DFT results

1. monoclinic Sb<sub>2</sub>Sc<sub>2</sub>Se<sub>3</sub>Te<sub>3</sub> [No. 8]: HSE06+D3 average volume per atom 27.6 Å³/atom
2. hexagonal Rh<sub>3</sub>Ti [No. 194]: HSE06 density of states within about 0.4 eV of the Fermi energy 0.598 states/eV per atom
3. hexagonal V<sub>2</sub>Nb<sub>3</sub>N<sub>5</sub> [No. 187], substitutional P on the N site (next to 3 Nb and 3 V), 1 in 20: r²SCAN a-axis length 2.903 Å, c-axis lattice parameter 14.02 Å, average distance from the impurity site to the 6 nearest atoms 2.290 Å, relative change in volume per atom 2.561 %
4. trigonal Cd<sub>2</sub>RuC<sub>6</sub>N<sub>6</sub> [No. 162], substitutional P on the N site, 1 in 18: HSE06 substitution energy 2.68 eV